First-principles data

Q: What does r²SCAN give for the (100) surface of Ru4Ni3 [C2/m] (8.5 Å film)?
A: The mean density of states in a window of roughly ±0.2 eV centred on E_F is 1.355 states/eV per atom.

Task: estimate the r²SCAN result for a (100) slab of Pt5Sn [C2/m, No. 12] (8.3 Å slab).
Answer: mean density of states in a window of roughly ±0.2 eV centred on E_F 0.950 states/eV per atom